Simulation summary

K$_{5}$HCl$_{4}$ (R$\bar{3}$m) by r2SCAN+rVV10 => electron effective mass for density of states calculations 0.47 mₑ, conduction-band effective DOS at 300 K 8.1e+18 cm⁻³, energy distance from the lowest conduction band to the next 0.45 eV, effective mass of holes 6.4 mₑ, density of states effective mass of holes 7.9 mₑ, N$_{V}$ (300 K) 5.5e+20 cm⁻³
La$_{4}$As$_{2}$PSe (P2/m) by r2SCAN+rVV10 => optical dielectric constant (real part, 633 nm) 9.4, Im(ε) at 633 nm 5.6